According to SevenNet-l3i5 (machine-learned potential), a BaAu2PbO4(010) slab (C2/m) (5.7 Å slab) has a surface energy per unit area of 0.35 J m-2. At the PBEsol+U level, a TiSiO4(001) slab (P2/c) (8.9 Å slab) (remark: doubtful: it includes the strain energy of another functional's geometry) shows a surface energy per unit area of 1.30 J m-2. At the rSCAN level, a dhcp Al(0001) slab (P6_3/mmc) (6.9 Å slab) shows a surface energy per unit area of 0.82 J m-2. In experiments on Al (Fm-3m), the mean surface energy is 1.14 J/m² (in ultra high vacuum or helium). According to revPBE, a β-LiPb(110) slab (Pm-3m) (9.9 Å slab) (remark: doubtful: it includes the strain energy of another functional's geometry) has a surface energy per unit area of 0.36 J m-2. According to MACE-MPA-0 (machine-learned potential), an ordered Mg0.5Zn0.5O(10-10) slab (R-3m) (3.5 Å slab) has a surface energy per unit area of 1.39 J m-2. According to SevenNet-l3i5 (machine-learned potential), a Ga2NP(11-20) slab (P3m1) (5.3 Å slab) has a surface energy per unit area of 0.42 J m-2. According to r²SCAN, the (101) surface of TiNiSi4 (P4/mmm) (12.6 Å film) has a surface energy per unit area of 1.49 J m-2. At the PBEsol level, a BaTa2O6(100) slab (Pbam) (9.1 Å slab) shows a surface energy per unit area of 0.82 J m-2. According to PET-OMat-S (machine-learned potential), a LaIrGe3(100) slab (I4mm) (8.9 Å slab) has a surface energy per unit area of 0.92 J m-2. At the LDA level, a RhPd2(0001) slab (P-3m1) (20.2 Å slab) (remark: doubtful: it includes the strain energy of another functional's geometry) shows a surface energy per unit area of 1.92 J m-2. According to PET-OMAD-S (machine-learned potential), a ScZrGa2(110) slab (Pmmm) (7.2 Å slab) has a surface energy per unit area of 1.40 J m-2. At the r²SCAN level, a HfGeTe4(110) slab (Cmc2_1) (11.5 Å slab) (remark: doubtful: it includes the strain energy of another functional's geometry) shows a surface energy per unit area of 0.58 J m-2. According to PET-MAD-S 1.6 (machine-learned potential), the (100) surface of HgZnF4 (Cmmm) (14.0 Å film) has a surface energy per unit area of 0.37 J m-2. According to PBEsol, a WN(10-10) slab (P6_3mc) (7.5 Å slab) has a surface energy per unit area of 1.62 J m-2. According to RPBE, a Hf3AlN(110) slab (Cmcm) (6.3 Å slab) (remark: doubtful: it includes the strain energy of another functional's geometry) has a surface energy per unit area of 2.13 J m-2. At the PBEsol level, the (11-20) surface of CuAl (R-3m) (8.2 Å film) shows a surface energy per unit area of 1.37 J m-2. According to LDA, the (001) surface of rock-salt ZrN (Fm-3m) (15.9 Å film) (remark: doubtful: it includes the strain energy of another functional's geometry) has a surface energy per unit area of 1.85 J m-2. According to r2SCAN+SOC, the (11-20) surface of Cu2TeSe (P-6m2) (10.1 Å film) (remark: doubtful: it includes the strain energy of another functional's geometry) has a surface energy per unit area of 0.24 J m-2. According to r²SCAN, a rutile TiO2(110) slab (P4_2/mnm) (13.0 Å slab) has a surface energy per unit area of 0.61 J m-2. Experiment gives TiO2 (rutile, P42/mnm) a mean surface energy of 2.2 J/m² (anhydrous surface). According to r²SCAN, a BaPI(010) slab (Cc) (7.6 Å slab) (remark: doubtful: the cells may differ in a second way, such as a distortion that only some of them made, so their differences needn't come from the stated change) has a surface energy per unit area of -0.32 J m-2. At the PBEsol level, the (11-20) surface of Al2NP (R3m) (8.6 Å film) shows a surface energy per unit area of 0.53 J m-2. According to LDA, an ordered W0.5Mo0.5Si2(100) slab (C2/m) (15.6 Å slab) (remark: doubtful: it includes the strain energy of another functional's geometry) has a surface energy per unit area of 2.74 J m-2. At the PBE level, a TaNbO5(100) slab (Pmn2_1) (3.9 Å slab) shows a surface energy per unit area of 0.52 J m-2. According to PET-OMAD-S (machine-learned potential), a rock-salt NiO(110) slab (5.7 Å slab) has a surface energy per unit area of 0.98 J m-2. According to AM05, the (010) surface of PtGe2 (Pnnm) (15.5 Å film) (remark: doubtful: it includes the strain energy of another functional's geometry) has a surface energy per unit area of 1.20 J m-2. According to RPBE, a TaMo2(100) slab (Fmmm) (4.8 Å slab) (remark: doubtful: it includes the strain energy of another functional's geometry) has a surface energy per unit area of 3.16 J m-2. According to r²SCAN, a TaVO5(010) slab (P2_1/m) (7.4 Å slab) has a surface energy per unit area of 0.64 J m-2. According to PBEsol, a HfN(10-10) slab (P6_3/mmc) (5.4 Å slab) has a surface energy per unit area of 2.34 J m-2. At the PET-OMAD-S (machine-learned potential) level, a ScSn3(0001) slab (P6_3/mmc) (8.4 Å slab) shows a surface energy per unit area of 0.37 J m-2. According to SevenNet-l3i5 (machine-learned potential), a BaCd2SbBi(11-20) slab (P3m1) (4.9 Å slab) has a surface energy per unit area of 0.28 J m-2. According to PBEsol, a L12 CeAl3(111) slab (19.9 Å slab) has a surface energy per unit area of 1.31 J m-2. According to r²SCAN, an ordered Ta0.5Nb0.5P(11-20) slab (P-6m2) (6.6 Å slab) (remark: doubtful: it includes the strain energy of another functional's geometry) has a surface energy per unit area of 2.51 J m-2.